Ta2GaC MAX phase (space group P63/mmc), (11-20) surface, 7.7 Å film by PBEsol -> density of states within about 0.2 eV of the Fermi level 0.616 states/eV per atom
ε-dititanium nitride, (001) surface plane, 6.1 Å thin film by RPBE -> density of states within about 0.2 eV of the Fermi level 0.983 states/eV per atom
W2GeSi3 (space group Amm2), (010) surface, 4.6 Å film by r²SCAN -> density of states within about 0.2 eV of the Fermi level 0.626 states/eV per atom
silver, film, in (10-10) orientation,, around 7 angstroms thick, outermost silver swapped out for indium by LDA (VWN) (remark: doubtful) -> density of states within about 0.2 eV of the Fermi level 0.296 states/eV per atom